DFT results

[ωB97M-V/SMD//B3LYP-D4] aqueous-phase HF attack cleaving the Ge–N linkage of the GeF3-NHGe(OH)3 cluster representing an oxidized germanium nitride surface, 1 M etchant, 3 more waters treated explicitly, associative channel (remark: this method missed its lab check): Gibbs free energy barrier at 25 °C (largest rise from the reactants or any preceding minimum, including off-path minima) = 57.0 kJ mol⁻¹, log10 of the Eyring rate constant per bond (s⁻¹) at 25 °C and 1 M etchant = 2.8
[r2SCAN-D4/SMD//B3LYP-D4] splitting of Si(OH)3–CH3 (a cluster mimicking low-k organosilica) at the Si–C bond by F⁻ in water, dissociative alternative pathway (not the lowest found), 4 added explicit waters, etchant concentration 1 M (remark: this method missed its lab check; rough, as a constrained structure stands in for a saddle): ΔG‡ at 25 °C (maximum rise in G from the reactants or any prior minimum) = 172.3 kJ mol⁻¹
[r2SCAN-D4/SMD//B3LYP-D4] the aqueous cleavage of the Ta-N bond of TaO(OH)2-NHTaO(OH)2 (a cluster model of the oxidised surface of a nitride of Ta) by H2O2 (keeping its O-O bond), 3 further explicit waters, etchant at 1 mol/L, a path on which the metal first binds the new group (remark: this method missed its lab check; the metal has fewer neighbors than in many solids, so may react far more easily than its film; the metal may hold too few waters; ωB97M-V's barriers on metals are below measured ones; forms with a further bridge, which can be much lower, were left out): ΔG‡ at 25 °C (maximum rise in G from the reactants or any prior minimum) = 39.0 kJ mol⁻¹, log10 of the Eyring rate constant per bond (s⁻¹) at 25 °C and 1 M etchant = 6.0
[ωB97M-V/C-PCM//B3LYP-D4] oxidation of the Ge–Si bond in SiGe (modeled by the cluster GeH2(OH)-SiH3) by H2O2 combined with HCl in aqueous solution, multi-step oxidation pathway, 3 extra explicit waters, 1 mol L⁻¹ pre-associated etchant (remark: this method missed its lab check; ωB97M-V's barriers for Ge and SiGe are far above those from measured etch rates): ΔG‡ at 25 °C (maximum rise in G from the reactants or any prior minimum) = 81.4 kJ mol⁻¹, per-bond log10 TST rate (rate in s⁻¹) for 1 M preassociated etchant at T = 25 °C = -1.5